Crystal; Symmetry; Method; Result
Sr₂Sb; No. 139; r2SCAN meta-GGA; "plasmonic quality −ε1/ε2 at 633 nm 0.00; reflectance at 633 nm 26 %; transmittance of daylight through a film 10 nm thick 57 %"
ZrRhP; No. 62; r2SCAN meta-GGA; "plasmonic quality −ε1/ε2 at 633 nm 0.00; reflectance at 633 nm 56 %"
CaMgSn; No. 62; r2SCAN meta-GGA; "plasmonic quality −ε1/ε2 at 633 nm 0.00; reflectance at 633 nm 54 %; transmittance of daylight through a film 10 nm thick 12 %; contrast of the reflectance between polarisations at 633 nm 5 points"
tetragonal iron disilicide; -; r2SCAN meta-GGA; "plasmonic quality −ε1/ε2 at 633 nm 0.00; reflectance at 633 nm 44 %; contrast of the reflectance between polarisations at 633 nm 18 points; ratio of the second-greatest to the greatest of the three principal plasma energies 0.85"
YGaI; No. 164; r2SCAN+rVV10; "plasmonic quality −ε1/ε2 at 633 nm 0.00; reflectance at 633 nm 46 %; contrast of the reflectance between polarisations at 633 nm 21 points; transmittance of daylight through a film 10 nm thick 37 %"
Tl₄SnSe₃; No. 140; r2SCAN+rVV10; "plasmonic quality −ε1/ε2 at 633 nm 0.00; reflectance at 633 nm 48 %; transmittance of daylight through a film 10 nm thick 19 %; contrast of the reflectance between polarisations at 633 nm 4 points"
GeSb₄Te₄; No. 164; r2SCAN+rVV10; "plasmonic quality −ε1/ε2 at 633 nm 0.36; reflectance at 633 nm 73 %; transmittance of daylight through a film 10 nm thick 8 %; contrast of the reflectance between polarisations at 633 nm 2 points; mean ε2 of the transitions between bands from 800 to 2500 nm 48.0; mean absorption of a small sphere in water from 700 to 1350 nm 1.6 μm² per μm³"
VNi₄P₁₆; No. 15; r2SCAN meta-GGA; "plasmonic quality −ε1/ε2 at 633 nm 0.00; reflectance at 633 nm 51 %; transmittance of daylight through a film 10 nm thick 18 %; contrast of the reflectance between polarisations at 633 nm 7 points; ratio of the second-greatest to the greatest of the three principal plasma energies 0.86; mean ε2 of the transitions between bands from 800 to 2500 nm 25.9"